r2SCAN+rVV10 run on clean (100)-oriented TiN surface, reaction Ru(tmm)(CO)3 → Ru(tmm)(CO)2* + CO* (Ru(tmm)(CO)3 = tricarbonyl(trimethylenemethane)ruthenium) at a full inhibitor layer of 1,3-dimethylimidazol-2-ylidene (bound by IMe → C5H7N2* + ½ H2; 3.4 per nm²), 1.78 nm² supercell (remark: an unconfirmed saddle; its electronic state is in doubt) finished: Bader charge of the reacting Ti atom at the transition state = 1.86 e, Bader charge of the reacting Ru atom at the transition state = 0.74 e, Bader charge of the reacting C atom at the transition state = 0.86 e